Formula; Symmetry; System; Theory; Net magnetic moment [μB per atom]
α-Sr2CrO4 (001); I4/mmm; 18.8 Å thick film; PBEsol; 0.3
Co2ZnAl3; P4/mmm; (110) surface, 6.1 Å film; r2SCAN+rVV10; 0.3